HfZr3Sb2P2 [P3m1] (under biaxial strain of -1% in the (10-10) plane) was studied in HSE12s+SOC, where its DOS near E_F (about ±0.2 eV) equals 0.191 states/eV per atom.
Cd3Zn3Se5Te [P3m1] was studied in HSE, where its ΔE_f equals -0.75 eV per atom.
Sr2Hg2InGa5 [C2] was studied in PET-OMat-S (machine-learned potential) (remark: without LO-TO splitting), where its highest phonon wavenumber at q = 0 (without LO–TO splitting) equals 184 1/cm.
Within SevenNet-0 (machine-learned potential), TaRh2 [Cmmm] is found to have a ΔE_f of -0.55 eV per atom.